Computed values

With GGA-PBEsol, we obtain for matlockite-type BaFCl (P4/nmm) (+3.6% shear strain between [001] and [110]) a min. optical phonon freq. at Γ (imag. as negative) of 80.18 1/cm, an average electronic part of the relative permittivity of 3.069 and a static refractive index n(0) averaged over directions of 1.752. Experiment gives unstrained BaFCl (tetragonal, P4/nmm) a refractive index of 1.64 (at 589 nm).